First-principles data

| Formula | Symmetry | Case | Functional | Energy relative to the unstrained cell [meV/atom] | Mean in-plane stress, positive in tension [GPa] |
|---|---|---|---|---|---|
| Cs4PbSnSe6 | Cm | +1% biaxial strain in the (001) plane | LDA | 0.649 | 0.273 |